First-principles data

DFT-PBEsol gives Sb_{Pb} in Li₆Pb₂Pt (P6̄2m) (1 of 6 replaced) (remark: doubtful: the cells may differ in a second way, such as a distortion that only some of them made, so their differences needn't come from the stated change) an average distance from the dopant site to its 11 nearest neighbors of 2.921 Å.